| crystal | symmetry | case | expt. | theory | remark | result |
|---|---|---|---|---|---|---|
| Dy2CuGa | P4/mmm | -1.5% uniaxial strain along [001] | - | hybrid DFT (HSE06) | not the ground state | volume 22 Å³/atom |
| Ag2HgGeO4 | Ama2 | - | - | MACE-MPA-0 (machine-learned potential) | - | highest zone-center phonon frequency of the computed cell 654.2 cm⁻¹; energy relative to the ordered Fmm2 structure 12.33 meV/atom |
| C2 Sc2 Ta1 | C2/c | (001)-plane biaxial strain: -2% | - | hybrid DFT (HSE06) | - | electronic density of states near the Fermi level (within about 0.2 eV) 0.250 states/eV per atom; strain-induced change in total energy 13.25 meV/atom; average in-plane normal stress (+ tensile, − compressive) -7.624 GPa |
| Pt1 S6 Se2 Zr3 | R3̄m | - | - | DFT (PBEsol) | - | Hill shear modulus 22.83 GPa; aggregate Young's modulus Y (VRH) 57.75 GPa; C11 77.07 GPa; C12 23.50 GPa; C13 22.38 GPa; C33 78.01 GPa |
| ordered Ge₀.₂Si₀.₈ | I4₁/amd | - | Ge0.2Si0.8 (alloy, Fd-3m): Young's modulus 141 GPa (polycrystal, n-type, ball milled, spark plasma sintered, nanoindentation) | PET-MAD-S 1.6 (machine-learned potential) | - | Hill shear modulus 53.04 GPa; aggregate Young's modulus Y (VRH) 131.4 GPa; C11 162.8 GPa; C12 31.74 GPa; C13 57.87 GPa; C33 135.0 GPa |
| Fe6 Ga1 Ge1 | P4/mmm | (001)-plane biaxial strain: +3% | - | SevenNet-0 (machine-learned potential) | - | volume 12 Å³/atom |
| Fe6 Ge1 Zn1 | P4/mmm | - | - | DFT (r2SCAN) | - | magnetic moment 1.8 μ_B/atom |
| C₂H₁₀BN | P2₁/c | at 3 GPa | - | r2SCAN+D3(BJ) | - | electron band mass 0.93 m_e |
| Xe | Im-3m | at 1.5 GPa | Xe (solid) at ambient pressure: band gap 9.28 eV (Wannier exciton series limit, exciton absorption spectra) | GW (G₀W₀@HSE06) | - | calculated bandgap 9.5 eV |
| As1 Bi1 Cu1 K4 Li1 | Cm | - | - | hybrid DFT (HSE06) | - | ΔE_f -0.4 eV/atom |
| Al3 Pd7 | C2/m | (010) in-plane biaxial strain of -2.4%, no out-of-plane cell relaxation | - | vdW-DF-cx | - | electronic density of states near the Fermi level (within about 0.2 eV) 0.289 states/eV per atom |
| Al1 As1 In2 N2 | P3m1 | (0001)-plane biaxial strain: -1% | - | DFT (r2SCAN) | - | lattice parameter a 3.611 Å; unit cell dimension c 18.38 Å; crystal density 5.753 g/cm3; mean NN distance 2.113 Å; min. As–1NN distance 2.341 Å; largest As–ligand distance in the first coordination shell 2.665 Å |
| LiAuCl2 | R-3m | - | - | SevenNet-0 (machine-learned potential) | - | Hill shear modulus 4.39 GPa; aggregate Young's modulus Y (VRH) 12.11 GPa; C11 17.96 GPa; C12 6.95 GPa; C13 16.39 GPa; C33 75.51 GPa |
| ordered MoS₀.₅Se₁.₅ | Pm | fixed Hf₂SSe₃ cell | - | hybrid DFT (HSE06) | - | calculated bandgap 0.0 eV |
| CrPt2Cu | P4/mmm | - | - | DFT (r2SCAN) | - | bulk modulus 204 GPa |
| LuTaO4 | Cmc21 | - | - | SevenNet-l3i5 (machine-learned potential) | - | ΔE_f -3.2 eV/atom |